## amorphous In45Zn32Sn23 oxide
r2SCAN+rVV10 results
remark: a learned potential made the glass
density (d): 6.456 g/cc
E: 101 GPa
mean number of nearest neighbours around a cation: 5.23
mean bond length: 2.090 Å
formation energy E_f: -1.71 eV/atom

## melt-quenched amorphous Ge13As37Sb8Te42
r2SCAN+rVV10 results
remark: a learned potential made the glass
density (d): 5.384 g/cc
E: 23.7 GPa
average CN: 2.77
mean bond length: 2.640 Å
formation energy E_f: 0.0771 eV/atom

## melt-quenched amorphous Ge10Te58Se32
r2SCAN+rVV10 results
remark: a learned potential made the glass
density (d): 5.219 g/cc
E: 18.3 GPa
average CN: 2.32
mean bond length: 2.628 Å
formation energy E_f: 0.0251 eV/atom

## melt-quenched amorphous 66.7La2O3·21.7ZrO2·11.7HfO2
r2SCAN+rVV10 results
remark: a learned potential made the glass
density (d): 6.373 g/cc
E: 86.6 GPa
mean number of nearest neighbours around a cation: 6.46
mean bond length: 2.400 Å
formation energy E_f: -3.69 eV/atom

## melt-quenched amorphous 57.4B2O3·16.5P2O5·26.1SiO2
r2SCAN+rVV10 results
remark: a learned potential made the glass
density (d): 2.106 g/cc
E: 39.7 GPa
mean number of nearest neighbours around a cation: 3.42
mean bond length: 1.453 Å
formation energy E_f: -2.53 eV/atom

## melt-quenched amorphous 84.5ZnO·7In2O3·8.6SnO2
r2SCAN+rVV10 results
remark: a learned potential made the glass
density (d): 5.921 g/cc
E: 101 GPa
mean number of nearest neighbours around a cation: 4.49
mean bond length: 2.022 Å
formation energy E_f: -1.60 eV/atom

## melt-quenched amorphous 40.8Al2O3·49.3ZrO2·9.9HfO2
r2SCAN+rVV10 results
remark: a learned potential made the glass
density (d): 4.726 g/cc
E: 148 GPa
mean number of nearest neighbours around a cation: 5.50
mean bond length: 1.974 Å
formation energy E_f: -3.42 eV/atom

## melt-quenched amorphous 75ZrO2·25WO3
r2SCAN+rVV10 results
remark: a learned potential made the glass
density (d): 5.844 g/cc
E: 104 GPa
mean number of nearest neighbours around a cation: 6.21
mean bond length: 2.077 Å
formation energy E_f: -3.22 eV/atom

## melt-quenched amorphous Ge21Sb29Te50
r2SCAN+rVV10 results
remark: a learned potential made the glass
density (d): 5.749 g/cc
E: 22.6 GPa
average CN: 2.88
mean bond length: 2.815 Å
formation energy E_f: 0.0446 eV/atom

## amorphous In10Se90
r2SCAN+rVV10 results
remark: a learned potential made the glass
density (d): 4.566 g/cc
E: 16.8 GPa
mean bond length: 2.473 Å
formation energy E_f: -0.0556 eV/atom

## a-Ni62Zr17Ti14Nb7
r2SCAN results
remark: a learned potential made the glass
density (d): 7.845 g/cc
average CN: 12.1
mean bond length: 2.683 Å
formation energy E_f: -0.291 eV/atom

## melt-quenched amorphous Al0.59Si0.22La0.19O0.644N0.644
r2SCAN+rVV10 results
remark: a learned potential made the glass
density (d): 3.893 g/cc
E: 143 GPa
mean number of nearest neighbours around a cation: 4.59
mean bond length: 2.013 Å
formation energy E_f: -2.29 eV/atom

## melt-quenched amorphous 85.7HfO2·14.3Nb2O5
r2SCAN+rVV10 results
remark: a learned potential made the glass
density (d): 8.276 g/cc
E: 137 GPa
mean number of nearest neighbours around a cation: 6.43
mean bond length: 2.085 Å
formation energy E_f: -3.49 eV/atom

## melt-quenched amorphous Si0.58B0.28Zr0.14O1.671N0.126
r2SCAN+rVV10 results
remark: a learned potential made the glass
density (d): 2.662 g/cc
E: 66.6 GPa
mean number of nearest neighbours around a cation: 3.93
mean bond length: 1.658 Å
formation energy E_f: -2.79 eV/atom

## melt-quenched amorphous Al0.58Hf0.25Sr0.11Zr0.06O0.751N0.566
r2SCAN+rVV10 results
remark: a learned potential made the glass
density (d): 5.361 g/cc
E: 142 GPa
mean number of nearest neighbours around a cation: 4.90
mean bond length: 2.065 Å
formation energy E_f: -2.50 eV/atom

## melt-quenched amorphous 65.8SnO2·14.6Ga2O3·12In2O3·7.6ZrO2
r2SCAN+rVV10 results
remark: a learned potential made the glass
density (d): 6.317 g/cc
E: 131 GPa
mean number of nearest neighbours around a cation: 5.67
mean bond length: 2.065 Å
formation energy E_f: -1.93 eV/atom

## melt-quenched amorphous 49.1ZnO·31.1SnO2·15Al2O3·4.8Ga2O3
r2SCAN+rVV10 results
remark: a learned potential made the glass
density (d): 5.355 g/cc
E: 122 GPa
mean number of nearest neighbours around a cation: 4.80
mean bond length: 1.961 Å
formation energy E_f: -2.09 eV/atom

## amorphous Ga30Ge10Te60
r2SCAN+rVV10 results
remark: a learned potential made the glass
density (d): 5.327 g/cc
E: 27.0 GPa
average CN: 3.12
mean bond length: 2.681 Å
formation energy E_f: -0.207 eV/atom

## melt-quenched amorphous As11Sb32Te57
r2SCAN+rVV10 results
remark: a learned potential made the glass
density (d): 5.787 g/cc
E: 22.0 GPa
average CN: 2.66
mean bond length: 2.849 Å
formation energy E_f: 0.0316 eV/atom

## melt-quenched amorphous 36Ta2O5·33Nb2O5·31Al2O3
r2SCAN+rVV10 results
remark: a learned potential made the glass
density (d): 5.240 g/cc
E: 82.4 GPa
mean number of nearest neighbours around a cation: 5.17
mean bond length: 1.912 Å
formation energy E_f: -2.99 eV/atom

## melt-quenched amorphous 44SiO2·19B2O3·36.9ZnO
r2SCAN+rVV10 results
remark: a learned potential made the glass
density (d): 2.938 g/cc
E: 51.8 GPa
mean number of nearest neighbours around a cation: 3.74
mean bond length: 1.681 Å
formation energy E_f: -2.46 eV/atom

## melt-quenched amorphous 79SiO2·21CaO
r2SCAN+rVV10 results
remark: a learned potential made the glass
density (d): 2.431 g/cc
E: 64.9 GPa
mean number of nearest neighbours around a cation: 4.36
mean bond length: 1.828 Å
formation energy E_f: -3.05 eV/atom

## melt-quenched amorphous 32.8MgO·32.8ZnO·25.1SnO2·9.3In2O3
r2SCAN+rVV10 results
remark: a learned potential made the glass
density (d): 5.572 g/cc
E: 116 GPa
mean number of nearest neighbours around a cation: 4.99
mean bond length: 2.053 Å
formation energy E_f: -2.01 eV/atom

## melt-quenched amorphous 94In2O3·6Ga2O3
r2SCAN+rVV10 results
remark: a learned potential made the glass
density (d): 6.721 g/cc
E: 101 GPa
mean number of nearest neighbours around a cation: 5.46
mean bond length: 2.141 Å
formation energy E_f: -1.78 eV/atom

## melt-quenched amorphous Si0.91Al0.09O0.387N1.046
r2SCAN+rVV10 results
remark: a learned potential made the glass
density (d): 2.961 g/cc
E: 217 GPa
mean number of nearest neighbours around a cation: 4.00
mean bond length: 1.729 Å
formation energy E_f: -1.52 eV/atom

## melt-quenched amorphous 72SnO2·18WO3·10SiO2
r2SCAN+rVV10 results
remark: a learned potential made the glass
density (d): 6.050 g/cc
E: 91.1 GPa
mean number of nearest neighbours around a cation: 5.48
mean bond length: 1.994 Å
formation energy E_f: -1.92 eV/atom

## a-Co76Mo12Y12
r2SCAN results
remark: a learned potential made the glass
density (d): 8.151 g/cc
average CN: 12.2
mean bond length: 2.672 Å
formation energy E_f: 0.128 eV/atom

## amorphous Ge34S33Te33
r2SCAN+rVV10 results
remark: a learned potential made the glass
density (d): 4.249 g/cc
E: 20.7 GPa
average CN: 2.67
mean bond length: 2.442 Å
formation energy E_f: -0.111 eV/atom

## a-Co40Ni26B34
r2SCAN results
remark: a learned potential made the glass
density (d): 7.929 g/cc
average CN: 11.8
mean bond length: 2.322 Å
formation energy E_f: -0.0681 eV/atom

## a-Mo65Ni35
r2SCAN results
remark: a learned potential made the glass
density (d): 9.803 g/cc
average CN: 12.5
mean bond length: 2.725 Å
formation energy E_f: 0.204 eV/atom

## a-W80Mo20
r2SCAN results
remark: a learned potential made the glass
density (d): 16.83 g/cc
average CN: 12.9
mean bond length: 2.888 Å
formation energy E_f: 0.393 eV/atom

## melt-quenched amorphous 74.9SnO2·17In2O3·8.2MgO
r2SCAN+rVV10 results
remark: a learned potential made the glass
density (d): 6.516 g/cc
E: 120 GPa
mean number of nearest neighbours around a cation: 5.77
mean bond length: 2.088 Å
formation energy E_f: -1.83 eV/atom